DFT results

[r²SCAN+rVV10] (101)-oriented alpha-cristobalite SiO2 with 4.9 Q3 Si-OH surface sites per nm², band of the O-H stretch of weakly hydrogen-bonded OH bonded to Si (the higher in wavenumber of 2 such; 2 modes per cell) at the reacting site before the step O-H* + GaMe3 → O-GaMe2* + CH4, in-plane cell area of 1.6 nm²: mean internuclear distance r of the bonds taking part in the stretch = 0.964 Å, Cartesian interatomic force constant along the bond = 48.9 eV/Å², H···O H-bond distance = 2.55 Å
[PBEsol] Al(111) (clean), band of the symmetric C-H stretch of CH3 bonded to Si (3 modes per cell) at the reacting site before the step SiMe3* → SiMe2* + Me* (earlier: SiMe3(NMe2) dissociates at its bond to NMe2), in-plane cell area of 1.1 nm²: mean internuclear distance r of the bonds taking part in the stretch = 1.106 Å
[PBEsol] amorphous InGaZnO4 with a surface OH density of 6.9 nm⁻², band of the symmetric In-O stretch of OH bonded to In and Zr (mixed with the Zr-O stretch of OH bonded to In and Zr; antisymmetric Zn-O stretch of O bonded to two Zn and Zr; one mode per cell) at the reacting site after the step O-ZrCl3* + H2O → O-ZrCl2(OH)* + HCl (earlier: ZrCl4 binds at O-H and loses Cl as HCl), in-plane cell area of 1.2 nm² (remark: one small patch, and a learned potential made the glass; other bonds also changed, which the equation doesn't show; the product may have lower forms): mean internuclear distance r of the bonds taking part in the stretch = 2.197 Å
[rev-vdW-DF2] β-Si3N4(0001) with 6.0 NH2 and 6.0 NH per nm², band of the antisymmetric N-B stretch of BH2 bonded to B and N (2 modes per cell) at the reacting site after the step N-H* + B2H6 → N-B2H5* + H2, 1.5 nm² cell (remark: the product may have lower forms): mean internuclear distance r of the bonds taking part in the stretch = 1.553 Å
[rev-vdW-DF2] hydroxylated MgO(111), with 13.1 bridging OH per nm², band of the O-H stretch of hydrogen-bonded OH bonded to three Mg (the higher in wavenumber of 2 such; one mode per cell) at the reacting site after the step O-H* + Hf(NMe2)4 → O-Hf(NMe2)3* + HNMe2, 0.9 nm² cell (remark: the product may have lower forms): mean internuclear distance r of the bonds taking part in the stretch = 0.981 Å
[PBEsol] Ir(111) with 0.25 ML of O in fcc hollows, (2×2), band of the symmetric Ru-C stretch of CH bonded to two C and Ru (one mode per cell) at the reacting site after the step RuCp2 → Ru(C5H5)* + C5H5*, in-plane cell area of 1.0 nm² (remark: the product may have lower forms): mean internuclear distance r of the bonds taking part in the stretch = 2.181 Å
[PBEsol] Si(110) covered with hydrogen except at the reacting site, band of the antisymmetric Ge-Cl stretch of Cl bonded to Ge (2 modes per cell) at the reacting site after the step GeCl4(g) → GeCl3* + Cl* (at two bonded surface atoms (bare Si and bare Si)), in-plane cell area of 1.3 nm² (remark: the product may have lower forms): mean internuclear distance r of the bonds taking part in the stretch = 2.164 Å
[PBEsol] hydroxylated α-Al2O3(0001) surface with 15.3 bridging OH groups per nm², band of the O-H stretch of hydrogen-bonded OH bonded to two Al (the lower in wavenumber of 2 such; one mode per cell) at the reacting site after the step O-H* + Si(nPr)Cl3 → O-Si(nPr)Cl2* + HCl, in-plane cell area of 1.4 nm² (remark: the product may have lower forms): mean internuclear distance r of the bonds taking part in the stretch = 0.980 Å
[r²SCAN+rVV10] Ru(0001) (clean), band of the Si-Cl stretch of Cl bonded to Si (mixed with the symmetric Ru-Si stretch of Si bonded to Cl and three Ru; one mode per cell) at the reacting site before the step SiH2Cl* → SiH2* + Cl* (earlier: SiH2Cl2 dissociates at its bond to Cl), in-plane cell area of 1.0 nm² (remark: two H had left the Si atom beforehand, which the equation doesn't show): mean internuclear distance r of the bonds taking part in the stretch = 2.041 Å, Cartesian interatomic force constant along the bond = 15.8 eV/Å², participation of the named motion in the band = 65 %
[r²SCAN+rVV10] Mo(110) (clean), band of the C-H stretch of CH3 bonded to C (the higher in wavenumber of 2 such; one mode per cell) at the reacting site after the step ZnEt2 → ZnEt* + Et*, in-plane cell area of 1.1 nm² (remark: the product may have lower forms): mean internuclear distance r of the bonds taking part in the stretch = 1.092 Å, Cartesian interatomic force constant along the bond = 30.5 eV/Å²
[rev-vdW-DF2] GaN(10-10), with one NH2 on each top Ga and one H on each top N, band of the Ga-N stretch of NH2 bonded to Ga and Hf (mixed with the Ga-N stretch of NH bonded to Ga and Hf; Hf-N stretch of NH bonded to Ga and Hf; one mode per cell) at the reacting site after the step N-H* + HfCl4 → N-HfCl3* + HCl, 1.0 nm² cell (remark: the product may have lower forms): mean internuclear distance r of the bonds taking part in the stretch = 1.985 Å
[rev-vdW-DF2] hydroxylated monoclinic HfO2(-111), with 2.3 terminal OH and 2.3 bridging OH per nm², band of the O-H stretch of weakly hydrogen-bonded OH bonded to Hf (2 modes per cell) at the reacting site after the step Mo(CO)6 → Mo(CO)5* + CO, 1.3 nm² cell (remark: the product may have lower forms): mean internuclear distance r of the bonds taking part in the stretch = 0.973 Å
[PBEsol] OH-terminated monoclinic ZrO2(001) (7.5 bridging OH nm⁻²), band of the O-H stretch of hydrogen-bonded OH bonded to two Zr (the higher in wavenumber of 2 such; one mode per cell) at the reacting site after the step O-H* + MoO2Cl2 → O-MoO2Cl* + HCl, in-plane cell area of 1.1 nm² (remark: the product may have lower forms): mean internuclear distance r of the bonds taking part in the stretch = 1.002 Å
[PBEsol] Ge(100)-(2×1):H with one H bonded to each Ge of every dimer, band of the C-H stretch of CH3 bonded to N (the lower in wavenumber of 2 such; one mode per cell) at the reacting site after the step Ge-H* + Hf(NEtMe)4 → Ge-NEtMe* + HfH(NEtMe)3, in-plane cell area of 1.3 nm² (remark: the product may have lower forms): mean internuclear distance r of the bonds taking part in the stretch = 1.114 Å